First-principles data

Formula; Space group; Case; Functional; Average nearest-neighbour interatomic distance [Å]; Film thickness t from the outermost nuclear positions [Å]; Smallest interatomic separation [Å]
copper gallium germanide (CuGaGe); F-43m, cubic; (110) surface plane, 4.1 Å thin film; DFT-r2SCAN; 2.466; 2.073; 2.451